Calculated properties

[r2SCAN+rVV10] LiPbSb2 (P4/mmm): ρ_calc = 7.31 g/cm^3, E_compound − E_competing phases = 95 meV atom⁻¹, atomization energy per atom = 2.76 eV/atom, density of states at the Fermi level = 0.39 per eV per atom
[r2SCAN+rVV10] Hf2ZnN (P6_3/mmc, #194): ρ_calc = 11.78 g/cm^3, E_compound − E_competing phases = 104 meV atom⁻¹, atomization energy per atom = 6.04 eV/atom, density of states at the Fermi level = 0.37 per eV per atom
[r2SCAN+rVV10] HgZn2S3 (Imm2, #44): ρ_calc = 5.59 g/cm^3, E_compound − E_competing phases = 21 meV atom⁻¹, atomization energy per atom = 2.93 eV/atom
[r2SCAN+rVV10] NaCaSb (P4/nmm, #129): ρ_calc = 2.98 g/cm^3, atomization energy per atom = 2.87 eV/atom
[PBEsol] Sc4PbCBi (I4mm, #107): ρ_calc = 6.83 g/cm^3, density of states at the Fermi level = 0.71 per eV per atom
[r²SCAN] Zn2Pt3O8 (P6_3mc, #186): ρ_calc = 9.53 g/cm^3, E_compound − E_competing phases = 26 meV atom⁻¹, atomization energy per atom = 4.21 eV/atom
[r²SCAN] YSb2O4I (P4/mmm, #123): ρ_calc = 6.25 g/cm^3, atomization energy per atom = 4.76 eV/atom
[r²SCAN] ZnHf2N3 (R3m): ρ_calc = 10.78 g/cm^3, E_compound − E_competing phases = 112 meV atom⁻¹, atomization energy per atom = 6.13 eV/atom, density of states at the Fermi level = 0.18 per eV per atom
[r²SCAN] ThBC2P (C2, #5): ρ_calc = 6.25 g/cm^3, atomization energy per atom = 6.75 eV/atom, density of states at the Fermi level = 0.019 per eV per atom
[r2SCAN+rVV10] Sr14C38P7 (P-3, #147): ρ_calc = 3.53 g/cm^3, E_compound − E_competing phases = 47 meV atom⁻¹, atomization energy per atom = 6.27 eV/atom, density of states at the Fermi level = 0.17 per eV per atom
[r²SCAN] Bi2HgS4 (Fd-3m, #227): ρ_calc = 6.52 g/cm^3, E_compound − E_competing phases = 58 meV atom⁻¹, atomization energy per atom = 2.74 eV/atom; vs experiment: Bi2HgS4 (grumiplucite, C2/m): density 7 g/cm³ (calculated from X-ray cell)
[r²SCAN] A-lanthanum sesquioxide: ρ_calc = 6.58 g/cm^3, E_compound − E_competing phases = -448 meV atom⁻¹, atomization energy per atom = 6.96 eV/atom; vs experiment: density 6.51 g/cm³ (approximate), cohesive energy 7.052 eV per atom (heats of formation)
[r²SCAN] Al4CS4 (Cmc2_1, #36): ρ_calc = 2.32 g/cm^3, atomization energy per atom = 4.68 eV/atom
[r2SCAN+rVV10] strontium diiodide (Pnma, #62): ρ_calc = 4.95 g/cm^3, E_compound − E_competing phases = 20 meV atom⁻¹, atomization energy per atom = 3.54 eV/atom; vs experiment: SrI2 (Pbca): density 4.4 g/cm³ (298 K), cohesive energy 3.23 eV per atom (heats of formation)
[r2SCAN+rVV10] RbIn3 (P4/nmm, #129): ρ_calc = 5.52 g/cm^3, E_compound − E_competing phases = 23 meV atom⁻¹, atomization energy per atom = 2.41 eV/atom, density of states at the Fermi level = 0.45 per eV per atom
[PBEsol] Ho2ZnTiO6 (P2_1/c, #14): ρ_calc = 8.02 g/cm^3
[r²SCAN] 211 MAX phase Lu2SnC: ρ_calc = 9.66 g/cm^3, E_compound − E_competing phases = -46 meV atom⁻¹, atomization energy per atom = 5.56 eV/atom, density of states at the Fermi level = 0.26 per eV per atom
[r²SCAN] potassium azide (P4/mmm, #123): ρ_calc = 1.96 g/cm^3, E_compound − E_competing phases = 25 meV atom⁻¹, atomization energy per atom = 3.97 eV/atom; vs experiment: KN3 (body-centred tetragonal, I4/mcm): density 2.04 g/cm³
[r²SCAN] SrZn(CN2)2 (Cmc2_1, #36): ρ_calc = 3.39 g/cm^3, atomization energy per atom = 5.28 eV/atom
[r2SCAN+rVV10] ordered LiBr0.75Cl0.25 (Pm-3m, #221): ρ_calc = 3.27 g/cm^3, E_compound − E_competing phases = 11 meV atom⁻¹, atomization energy per atom = 3.35 eV/atom
[r2SCAN+rVV10] sodium monosulfide (P6_3mc, #186): ρ_calc = 2.05 g/cm^3, E_compound − E_competing phases = 78 meV atom⁻¹, atomization energy per atom = 2.97 eV/atom; vs experiment: Na2S (Fm-3m): density 1.86 g/cm³ (printed as specific gravity), cohesive energy 2.94 eV per atom (heats of formation)
[r2SCAN+rVV10] Rh3Te4 (C2/m, #12): ρ_calc = 8.64 g/cm^3, atomization energy per atom = 4.34 eV/atom, density of states at the Fermi level = 0.29 per eV per atom
[r²SCAN] zinc gallium telluride (P-42m, #111): ρ_calc = 5.55 g/cm^3, E_compound − E_competing phases = 8 meV atom⁻¹, atomization energy per atom = 2.78 eV/atom; vs experiment: ZnGa2Te4 (phase not stated): density 5.674 g/cm³ (X-ray density)
[r2SCAN+rVV10] magnesium indium selenide (R-3m, #166): ρ_calc = 4.98 g/cm^3, E_compound − E_competing phases = -11 meV atom⁻¹, atomization energy per atom = 3.47 eV/atom